With HSE06, we obtain for Si replacing Ga adjacent to a Ga monovacancy in InGaZnO4 (P2/m, No. 10) (Ga and Zn ordered in rows, charge -1, spin 1/2, about C1 symmetry, nucleus: O with 2 Ga at 1.89 to 2.20 Å and 2 Zn at 1.98 to 1.99 Å, 2.55 Å from the atom with the most spin) (remark: this charge is never the stable one; the sign means little, as η is near 1) a ¹⁷O C_Q of 3.07 MHz and an EFG asymmetry (V_xx − V_yy)/V_zz of 0.96.